crystal; space group; case; theory; remark; result; experiment
ZrTi3S8; Cmmm; -; GGA-PBE; -; mean atomic volume 20.7 Å³ per atom; -
AgI; Fm-3m; -; PET-OMAD-S (machine-learned potential); -; "polycrystalline shear modulus in the Voigt-Reuss-Hill approximation 12.38 GPa; Young's modulus (Voigt–Reuss–Hill average) 33.87 GPa; C11 69.29 GPa; C12 29.22 GPa; C44 8.88 GPa; Poisson's ratio νH in the Hill approximation 0.367"; AgI (β, P63mc): shear modulus 4.4 GPa, Young's modulus 12 GPa, Poisson's ratio 0.4
In2O3; P-4m2; -; GGA-PBE; doubtful: it includes the strain energy of another functional's geometry; ΔE (vs. Ia3̄ phase) 344.4 meV per atom; -
BiAlO₃ (bismuth aluminum oxide); R3m; -; PBE+D3(BJ); -; heat of formation -1.51 eV/atom; -
MnCuB8; C2/m; -; PET-OMat-S (machine-learned potential); -; bulk modulus B 217 GPa; -
TaNbW2; F-43m; at 12 GPa; r2SCAN meta-GGA; -; "electronic DOS in a window of about ±0.2 eV centered on the Fermi energy 0.633 states/eV per atom; average Fermi velocity 7.386 10⁵ m/s"; -
nickelous oxide (NiO); R3̄m; -; r2SCAN+rVV10; -; total magnetic moment per atom 0.00 Bohr magnetons per atom; -
Al₃PAs₂; P3m1; -; GGA-PBEsol; -; "density 3.282 g cm⁻³; mean distance to the closest neighbouring atom 2.413 angstrom; cell parameter a 3.967 angstrom; c-axis lattice parameter 9.719 angstrom; avg. NN distance at the Al site (4 neighbors) 2.430 angstrom"; -